Calculated properties

Crystal	Symmetry	System	Theory	Result
Janus SnSSe	P3m1	-	PBE+D3(BJ)	lattice constant a 3.754 Å; lattice constant c 5.910 Å; density 5.288 g/cm³; mean distance to the nearest neighbour 2.643 Å; mean distance from Sn to its 6 nearest neighbours 2.657 Å
ordered GaAs0.5P0.5	P-4m2	3/3 superlattice	GFN1-xTB (tight binding)	bulk modulus 63 GPa